Calculated properties

CaRh3SnSi [P-6m2, #187] / r2SCAN / formation energy: -0.73 eV/atom
Rb2BaMgF6 [P21/c, #14] / r2SCAN / formation energy: -3.54 eV/atom
IrCu3Zn [P21/m] / r2SCAN / formation energy: 0.01 eV/atom
BaSr4Ir [C2/c, #15] / r2SCAN / formation energy: -0.12 eV/atom
Sr2Hg(BO3)2 [C2/m, #12] / r2SCAN / formation energy: -2.51 eV/atom
Cs2KMnCl6 [I4/mmm, #139] / r2SCAN+U+rVV10 / formation energy: -1.93 eV/atom
FeNi3P2 [Ibam, #72] / r2SCAN / formation energy: -0.41 eV/atom
Ta2S8At [I422, #97] / r2SCAN+rVV10 / formation energy: -0.66 eV/atom
D03 PrMg3 / r2SCAN / formation energy: -0.15 eV/atom; vs measured: formation enthalpy -46.7 kJ/mol
Ba2NiSbO6 [Fm-3m, #225] / r2SCAN+U / formation energy: -2.16 eV/atom
Th3NbN6 [Cmc21] / r2SCAN / formation energy: -1.59 eV/atom
SrZrAs2 [P63/mmc, #194] / r2SCAN+rVV10 / formation energy: -1.37 eV/atom